Calculated properties

formula & space group & theory & result \\
\hline
MnNi₄ & I4/m & r²SCAN & mean Bader charge (Mn) 0.67 e; mean Bader charge (Ni) -0.17 e \\
AlC₂SV₄ & P6̄m2 & r²SCAN & mean Bader charge (V) 1.24 e; mean Bader charge (Al) -0.26 e; mean Bader charge (C) -1.78 e; mean Bader charge (S) -1.15 e \\
B₃CeClH₁₂Li & I4̄3m & r²SCAN & mean Bader charge (Li) 0.90 e; mean Bader charge (Ce) 2.02 e; mean Bader charge (B) 1.77 e; mean Bader charge (H) -0.62 e; mean Bader charge (Cl) -0.79 e \\
HfSZr & P3m1 & r²SCAN & mean Bader charge (Hf) 0.65 e; mean Bader charge (Zr) 0.88 e; mean Bader charge (S) -1.52 e \\
Rb2TeO4 & C2/m & r²SCAN & mean Bader charge (Rb) 0.89 e; mean Bader charge (Te) 3.11 e; mean Bader charge (O) -1.22 e \\
H₄PtRb₂ & P4₂/mnm & r²SCAN & mean Bader charge (Rb) 0.82 e; mean Bader charge (Pt) -0.24 e; mean Bader charge (H) -0.35 e \\
IrLa₂Pt₃Si₄ & P4̄m2 & r²SCAN & mean Bader charge (La) 1.62 e; mean Bader charge (Ir) -1.23 e; mean Bader charge (Pt) -1.70 e; mean Bader charge (Si) 0.78 e \\
Pd12PtBi3 & P4/mmm & r²SCAN & mean Bader charge (Pd) -0.15 e; mean Bader charge (Pt) -0.30 e; mean Bader charge (Bi) 0.70 e \\
Ba2Au3InGe4 & P-4m2 & r²SCAN & mean Bader charge (Ba) 1.30 e; mean Bader charge (Au) -0.86 e; mean Bader charge (In) 0.33 e; mean Bader charge (Ge) -0.09 e \\
CsPrSiTe₄ & P2₁/m & r2SCAN+rVV10 & mean Bader charge (Cs) 0.80 e; mean Bader charge (Pr) 1.78 e; mean Bader charge (Si) 0.95 e; mean Bader charge (Te) -0.88 e \\
SrInAlF6 & P312 & r²SCAN & mean Bader charge (Sr) 1.73 e; mean Bader charge (In) 0.97 e; mean Bader charge (Al) 2.63 e; mean Bader charge (F) -0.89 e \\
O₁₃P₃V₃ & P2₁/m & r2SCAN+U & mean Bader charge (V) 2.20 e; mean Bader charge (P) 3.89 e; mean Bader charge (O) -1.41 e \\
Br₃TlZn & P1 & r2SCAN+rVV10 & mean Bader charge (Tl) 0.73 e; mean Bader charge (Zn) 1.01 e; mean Bader charge (Br) -0.58 e \\
Sb₃Se₈ThTl₃ & R3̄m & r2SCAN+rVV10 & mean Bader charge (Tl) 0.55 e; mean Bader charge (Th) 2.20 e; mean Bader charge (Sb) 1.04 e; mean Bader charge (Se) -0.87 e \\
Al₄Ga₃La₂Pd & P4̄m2 & r²SCAN & mean Bader charge (La) 1.42 e; mean Bader charge (Pd) -1.94 e; mean Bader charge (Ga) -1.75 e; mean Bader charge (Al) 1.09 e \\
La₂Pd₅Pt₅ & Pmmm & r²SCAN & mean Bader charge (La) 1.77 e; mean Bader charge (Pd) -0.23 e; mean Bader charge (Pt) -0.48 e \\
Bi₂InTe₄ & R3̄m & r2SCAN+rVV10 & mean Bader charge (Bi) 0.73 e; mean Bader charge (In) 0.72 e; mean Bader charge (Te) -0.55 e \\
TlBa2AcO5 & Cmc21 & r²SCAN & mean Bader charge (Tl) 1.39 e; mean Bader charge (Ba) 1.54 e; mean Bader charge (Ac) 2.19 e; mean Bader charge (O) -1.33 e \\
CaPd₆Sn & P6̄m2 & r²SCAN & mean Bader charge (Ca) 1.32 e; mean Bader charge (Pd) -0.35 e; mean Bader charge (Sn) 0.80 e \\
orthorhombic CuTe & - & r2SCAN+rVV10 & mean Bader charge (Cu) 0.16 e; mean Bader charge (Te) -0.16 e \\
Mn₃Mo₂Si & R3̄m & r²SCAN & mean Bader charge (Mo) 0.28 e; mean Bader charge (Mn) 0.02 e; mean Bader charge (Si) -0.64 e \\
TaWMo2 & Imm2 & r²SCAN & mean Bader charge (Ta) 0.69 e; mean Bader charge (W) -0.34 e; mean Bader charge (Mo) -0.17 e \\
Co₃Cu₂Y & P6/mmm & r²SCAN & mean Bader charge (Y) 1.71 e; mean Bader charge (Co) -0.28 e; mean Bader charge (Cu) -0.44 e \\
AuInSr & P6̄m2 & r²SCAN & mean Bader charge (Sr) 1.41 e; mean Bader charge (Au) -1.21 e; mean Bader charge (In) -0.20 e \\
Cd₂Cl₉Cs₃Sr & P3̄m1 & r2SCAN+rVV10 & mean Bader charge (Cs) 0.88 e; mean Bader charge (Sr) 1.60 e; mean Bader charge (Cd) 1.24 e; mean Bader charge (Cl) -0.75 e \\
MgNi₆Zr₅ & Immm & r²SCAN & mean Bader charge (Mg) 1.50 e; mean Bader charge (Zr) 1.42 e; mean Bader charge (Ni) -1.43 e \\
NiPt3 & Pmmn & r²SCAN & mean Bader charge (Ni) 0.53 e; mean Bader charge (Pt) -0.18 e \\
CuInPdZn & F4̄3m & r²SCAN & mean Bader charge (Pd) -0.71 e; mean Bader charge (Cu) -0.10 e; mean Bader charge (Zn) 0.32 e; mean Bader charge (In) 0.49 e \\
Ir₃PtSc₄ & R3̄m & r²SCAN & mean Bader charge (Sc) 1.65 e; mean Bader charge (Ir) -1.67 e; mean Bader charge (Pt) -1.58 e \\
BiLaO₃ & P2₁/c & r²SCAN & mean Bader charge (La) 2.11 e; mean Bader charge (Bi) 1.85 e; mean Bader charge (O) -1.32 e \\
AlN₇O₂RaSi₅ & P1 & r²SCAN & mean Bader charge (Ra) 1.63 e; mean Bader charge (Al) 2.53 e; mean Bader charge (Si) 3.22 e; mean Bader charge (O) -1.71 e; mean Bader charge (N) -2.40 e \\
C6H4BrClO & P21/c & r2SCAN+rVV10 & mean Bader charge (C) 0.09 e; mean Bader charge (H) 0.23 e; mean Bader charge (O) -1.22 e; mean Bader charge (Br) -0.03 e; mean Bader charge (Cl) -0.23 e \\